Simulation summary

* Li3Ni2MnO6 (C2): r2SCAN+U total magnetic moment per atom 0.5 μB per atom
* B2 MnZn (Pm-3m): r²SCAN total magnetic moment per atom 0.0 μB per atom
* triclinic CoTcO₃ (P1, no. 1): r²SCAN total magnetic moment per atom 0.0 μB per atom
* monoclinic Li₂CoRhS₄ (C2/c, no. 15): r²SCAN total magnetic moment per atom 0.0 μB per atom
* monoclinic Th₂Mn₂Ge₂C (C2/m, no. 12): r²SCAN total magnetic moment per atom 0.0 μB per atom
* hexagonal Ca₂Tb₃Si₃ (P6₃/mcm, no. 193): GGA-PBEsol (remark: 4f moments left out) total magnetic moment per atom 0.0 μB per atom
* MnO (Pmn21): r²SCAN total magnetic moment per atom 0.0 μB per atom
* rhombohedral ordered UAs₀.₅P₀.₅ (R3̄m, no. 166): r²SCAN total magnetic moment per atom 0.0 μB per atom